Within HSE06, Bi(HCO2)3 [R3m] is found to have a computed bandgap of 5.01 eV.

Within r2SCAN, MoMnRh2 [Pmma] is found to have a computed bandgap of 0.00 eV.

Ga2Mg3N4 [P-3m1] was studied in HSE06, where its computed bandgap equals 2.06 eV.

Within DD-r2SCANH with spin-orbit coupling, TiBiSbO6 [P312] is found to have a computed bandgap of 3.40 eV.

Within HSE06, PdKCsI6 [F-43m] is found to have a computed bandgap of 0.72 eV.

Within HSE06, TlIF6 [R-3] is found to have a computed bandgap of 4.39 eV.

Within r2SCAN+rVV10, ZrNaS2 [R-3m] is found to have a computed bandgap of 0.00 eV.

CsBF4 [I4/mcm] was studied in r2SCAN, where its computed bandgap equals 8.19 eV.

MoPbO4 [I41/amd] was studied in HSE06, where its computed bandgap equals 3.84 eV.

ZrCuGe [I4/mmm] was studied in r2SCAN, where its computed bandgap equals 0.00 eV.

Within HSE06, Ga2PbSb2O7 [R32] is found to have a computed bandgap of 3.69 eV.

VMoO6H [Cm] was studied in r2SCAN, where its computed bandgap equals 3.10 eV.

Within r2SCAN+rVV10, CsICl [I4/mmm] is found to have a computed bandgap of 2.39 eV.

PbBa2Sb2 [Immm] was studied in r2SCAN+rVV10, where its computed bandgap equals 0.00 eV.

Within HSE06, NbBr2F2 [Immm] is found to have a computed bandgap of 2.86 eV.

Within r2SCAN, ZrCaF6 [P42/m] (non-spin-polarized) is found to have a computed bandgap of 7.24 eV.

Within HSE06, B1 NaF is found to have a computed bandgap of 8.73 eV. Experimentally, NaF (Fm-3m) has a band gap of 11.6 eV (NaCl structure).

BaBr2F [C2/c] was studied in HSE06, where its computed bandgap equals 3.26 eV.

NaI2O4F3 [C2/m] was studied in DD-r2SCANH with spin-orbit coupling, where its computed bandgap equals 6.26 eV.

Within HSE06, Cu2SiTe2S [Cc] is found to have a computed bandgap of 0.74 eV.

ZnCa2P2 [Cmc21] was studied in HSE06, where its computed bandgap equals 1.71 eV.

Within r2SCAN, RhCaSi2P [I4mm] is found to have a computed bandgap of 0.00 eV.

AgNaH2S2 [P3m1] was studied in HSE06, where its computed bandgap equals 2.13 eV.

SbPI6 [R3] was studied in HSE06, where its computed bandgap equals 2.71 eV.